First-principles data

CCSD(T)//ωB97X-D3(BJ) predicts that gaseous PF2Br (name: bromodifluorophosphine) has a vertical IE of 10.96 eV.